Computed values

| crystal | system | theory | remark | result |
|---|---|---|---|---|
| gas-phase reaction Ga(allyl) → Ga + allyl | - | B2GP-PLYP-D3(BJ)//ωB97X-D3(BJ) | not checked against measurements | D_0 2.32 eV |
| the reaction CH3O* → CH3* + O* on Al-terminated Al3Ti(110) | - | harmonic transition-state theory on r2SCAN+rVV10//rev-vdW-DF2 | the same calculation in rev-vdW-DF2 missed its lab check on barriers; may include the slab's own magnetism | decadic logarithm of the forward rate coefficient in s⁻¹ at 200 °C 5.0; decadic logarithm of the forward rate coefficient in s⁻¹ at 300 °C 6.5; decadic logarithm of the forward rate coefficient in s⁻¹ at 400 °C 7.7; log₁₀(k_−1/s⁻¹), reverse step, per site with θ = 1 for each reacting adsorbate, T = 300 °C -4.2 |
| β-Si3N4(0001) with 6.0 NH2 and 6.0 NH per nm² | band of the Si-N stretch of NH2 bonded to Si (mixed with the motion of the slab's own bonds; one mode per cell) at the reacting site after the step N-H* + SiMe2(NMe2)2 → N-SiMe(NMe2)2* + CH4, 1.5 nm² cell | PBEsol | not checked against measurements; the product may have lower forms; rough, from few k-points | IR intensity per cell summed over both in-plane directions 190 km/mol |
| aqueous cleavage of the Si-H bond of Si(SiH3)3-H (a cluster model of silicon) by HO2⁻ (keeping its O-O bond) | 3 further explicit waters, etchant at 1 mol/L, associative path | DLPNO-CCSD(T)/CBS//B3LYP-D4 plus ωB97M-V/SMD solvation | this method missed its lab check | G(reactant complex) − G(separated reactants) at 25 °C 28.4 kJ/mol; first transition-state free energy referenced to the reactants at infinite separation (silicon–oxygen bond formation, 25 °C) 41.7 kJ/mol; free energy of the adduct intermediate relative to the isolated reactants at 25 °C 30.0 kJ/mol; G_rel of the second TS (Si–H bond rupture with H transfer, 25 °C, zero at the isolated reactants) 89.2 kJ/mol; Gibbs energy ΔG of the post-reactive complex relative to the reactants at infinite separation (25 °C) -24.2 kJ/mol |
| Ru(0001) slab with an ordered (2×2) overlayer of O adatoms in threefold hcp positions (¼ monolayer) | Cl atom (bonded to Si; one of 3 alike) of intact adsorbed SiCl4, coverage 0.99 per nm² | PBEsol ΔSCF on r2SCAN+rVV10 geometries | not checked against measurements; at best metastable, as a reacted form is lower | ΔBE(Cl 2p3/2) vs. Cl bonded to Si in SiCl4(g) (adsorbate-free surface work function Φ added) -1.13 eV |
| ligand substitution [In(CH3N5)(OH)(H2O)4]²⁺ + CH2N5⁻ ⇄ [In(CH2N5)(CH3N5)(OH)(H2O)3]⁺ + H2O in aqueous medium | ligand, in any protonation state: 5-aminotetrazolate | ωB97M-V/SMD//B3LYP-D4 with 12 explicit outer waters | this method missed its lab check; the method's mean absolute error on like measurements is 1.8 log units | log10 of the stability constant at 25 °C 3.9; standard Gibbs free energy of reaction at 25 °C -22.4 kJ/mol |
| clean Cu(111) | reaction HfCp(NMe2)3 → Hf(C5H5)(NMe2)2* + NMe2* (HfCp(NMe2)3 = (cyclopentadienyl)tris(dimethylamido)hafnium) at a full inhibitor layer of ethanol (bound by EtOH → C2H5O* + ½ H2; 4.7 per nm²), less one molecule per cell,, 1.48 nm² cell | r2SCAN+rVV10 | not checked against measurements; a product has no bond to the surface, and might desorb; includes a rearrangement of the surface; the inhibitors move aside, over an unknown barrier | reaction energy to the adsorbed products, relative to the separated reactants -0.94 eV |
| bare Si(100), with buckled dimers (p(2×2)) | C atom (bonded to O and 2 C, and to Si of the surface) of intact adsorbed acetone, coverage 0.85 per nm² | HSE06 ΔSCF on r2SCAN+rVV10 geometries | - | C 1s XPS binding energy referred to the vacuum level of the surface before adsorption and calibrated to a single measured peak 290.51 eV |
| a parallel bilayer of ZrSe2 in AbC AbC stacking | sites lettered from the bottom, anions in capitals | HSE06 on r2SCAN+rVV10 geometries | not checked against measurements | calculated band-gap energy 1.11 eV |
| HI on an amorphous HfO2 film surface with [OH] = 6.7 nm⁻² | coverage 0.84 per nm², reacted: split into I (on Hf) and H (on O), 1 I-H bond opened | HSE06-D3//r2SCAN+rVV10 | not checked against measurements; one small patch, and a learned potential made the glass; other products may be lower | E_ads for reactive adsorption from the gas phase (negative if exothermic) -1.76 eV |
| adsorbed H2 on clean CoSi2(111) with a Si–Co–Si triple layer as the outermost layer | coverage 0.91 per nm², intact | r2SCAN+rVV10 | at best metastable, as a reacted form is lower in r2SCAN+rVV10 | minimum non-bonding separation of adsorbate H from surface Si 3.51 Å; largest Δd(H-H) on adsorption 0.003 Å |
| clean Ir(111) | C atom (bonded to 2 H and 2 C; C-C 1.51 to 1.52 Å) of intact adsorbed BuSH, coverage 0.98 per nm² | r2SCAN ΔSCF on r2SCAN+rVV10 geometries | its lab check passed, but had no case like this | C 1s core-electron binding energy (CEBE) from EF on a scale anchored to one measured line 284.30 eV |
| InGaZnO4 (amorphous) | O atom (bonded to 1 Ga and 3 Zn; 3.65 Å from the defect) at interstitial H (charge -1; as a hydroxyl; nearest metals Ga at 2.6 Å, Zn at 2.6 Å, Zn at 2.7 Å, In at 3.0 Å and Ga at 3.2 Å) | r2SCAN | not checked against measurements; a learned potential made the glass; it may ionize in a larger cell; metals trap two of the electrons, and in HSE06 such forms are almost never as stable as charge +1; includes a lasting rearrangement of the glass; without the cell's charged background, about 0.2 eV higher per unit of positive charge; with the core hole its sign may differ | O 1s binding energy shift without final-state effects, relative to the O average in the defect-free film 0.29 eV; O 1s binding energy shift without final-state effects, relative to the same atom in the absence of the defect 0.03 eV |
| OsS(g) + e⁻ → Os⁻(g) + S(g) | - | CCSD(T)//ωB97X-D3(BJ) | not checked against measurements; includes a large, rough spin-orbit shift | thermochemical threshold Eth(0 K) 2.98 eV |
| w-aluminium nitride | nearest-neighbor O_N–H_i pair, charge +1, spin 1/2, about Cs symmetry | DD-PBE0 on HSE06 geometries | this charge is never the stable one | total aluminum spin population 0.07 electrons; total hydrogen spin population 0.53 electrons; total nitrogen spin population 0.38 electrons; total oxygen spin population 0.03 electrons |
| unsupported (100) nanosheet comprising 6 cationic layers of orthorhombic Pca21-Hf0.5Zr0.5O2 | polar axis c, Hf and Zr in alternate planes, 2×1 cell, bare | one-shot HSE06 on r2SCAN+rVV10 orbitals and geometries | not checked against measurements | specific surface energy (mean of both faces) 1.42 J m-2; excess energy over the monoclinic bulk crystal (space group P21/c) 443.4 meV per cation; polymorph energy of the bulk from which the slab was cut, measured from the monoclinic (P21/c) bulk 66.1 meV per cation |
| LaF3(0001) | reaction La* + 3 F* + 3 SiBr4(g) → La vacancy + LaBr3(g) + 3 SiFBr3(g) at a top La atom (originally bonded to 9 F), 1.33 nm² cell | RPBE//r2SCAN+rVV10 | r2SCAN+rVV10 missed its lab check on which materials etch | overall reaction energy per atom removed 1.87 eV |
| the gas-phase reaction MoOF4 + SiCl(OSiH3)3 → Mo(OSi(OSiH3)3)ClF4 | second reactant: a molecular model of a chloride; surface modeled: silica | ωB97M-V//ωB97X-D3(BJ) | not checked against measurements | enthalpy change of the reaction at 298 K 17.3 kJ/mol; reaction Gibbs free energy (T = 100 °C, p = 1 bar) 91.1 kJ/mol; reaction Gibbs free energy (T = 200 °C, p = 1 bar) 111.0 kJ/mol; reaction Gibbs free energy (T = 300 °C, p = 1 bar) 130.6 kJ/mol; reaction Gibbs free energy (T = 400 °C, p = 1 bar) 150.0 kJ/mol |
| Nd-substituted SrTiO3 perovskite (2 Nd replacing Sr, 1 Sr vacancy, 4-f.u. cell) | lowest arrangement found, stress-free, space group Cm, pseudocubic axes a ≤ b ≤ c | LDA | not checked against measurements; omits the quantum motion that keeps real SrTiO3 non-polar; includes local shifts around the defects | average Ti polar off-centering along a 0.000 Å; average b-axis polar displacement of titanium atoms 0.022 Å; average Ti polar off-centering along c 0.034 Å |
| interstitial H in amorphous In-Ga-Zn oxide (In:Ga:Zn = 10:1:1) | 177-atom sample no. 7 | HSE06 | a learned potential made the glass; the activation energy is too high, to judge by measurements | activation energy for long-range migration out of the deepest trap site, charge +1 1.45 eV |
| interstitial O at the coincidence interface of NiAl(110) with O-terminated α-quartz SiO2(0001) | most stable site, one solute atom per 1.74 nm², matched at 15:8 surface cells, rotated by 30°, SiO2 strained by 2.9% and 0.8% | r2SCAN | an idealized interface, with no sites tried inside the SiO2; the partner has distorted | d_min(O-Al) at the O solute 1.84 Å; d_min(O-Ni) at the O solute 1.97 Å; Bader charge of the O solute -1.68 e; Voronoi volume VV of solute O 10.3 Å3 |
| AlCl3 adsorbed on α-Al2O3(0001) fluorinated to 5.1 terminal (μ1) F and 5.1 bridging F per nm² | coverage 0.73 per nm², intact | r2SCAN+rVV10 | - | closest bonding distance of adsorbate Cl to surface Al 2.24 Å; closest bonding distance of adsorbate Al to surface F 1.78 Å; largest adsorption-induced change in Al-Cl bond length 0.260 Å |
| wurtzite GaN with Sr on 8.33% of the cation sites and Ge on 8.33% of the cation sites | stress-free, one quasi-random Ga40Sr4Ge4N48 cell, single domain | LDA | not checked against measurements; the atoms moved further after the cell was relaxed, which leaves some stress | C11 303 GPa; C12 125 GPa; C13 101 GPa; C33 325 GPa; C44 80 GPa |
| C occupying an interstitial site at the coincidence boundary between Al3Sc(111) and N-terminated TiN(111) | one solute atom per 0.87 nm², matched at 1:4 surface cells, rotated by 0°, TiN strained by -3.4% and -3.4% | PBEsol | the same calculation in r2SCAN missed its lab check; an idealized interface, with no sites tried inside the TiN; the conductor would break within itself first | solute-induced change in the work of separation per solute atom in the Rice-Wang model, solute on the TiN side after fracture (negative = embrittling) -1.91 eV |